Simulation summary

Compound, Symmetry, Case, Functional, Result
InSn3Ti12, "Pmmm, orthorhombic", "neutral Ti vacancy (site 4 of 5), pure-element reservoirs, 32-atom supercell", r2SCAN+SOC, defect formation energy 1.76 eV
I2SSr2, "C2/m, monoclinic", -, PET-OMAD-S+D3(BJ) (machine-learned potential), volume 33.6 Å³/atom